{"formula": "4H-SiC", "sg": "P63mc", "case": "B on Si's site next to Cl on C's site, 4H polytype, charge 0, C1 symmetry", "xc": "r2SCAN meta-GGA", "average distance between the defect B atom and 3 neighboring C atoms [angstrom]": 1.647, "total spin moment m_spin [Bohr magnetons]": 0}
{"formula": "C", "sg": "Fd-3m", "case": "Al on C's site next to B on C's site, charge 0, C3v symmetry", "xc": "r2SCAN meta-GGA", "average distance between the defect B atom and 3 neighboring C atoms [angstrom]": 1.519, "total spin moment m_spin [Bohr magnetons]": 0}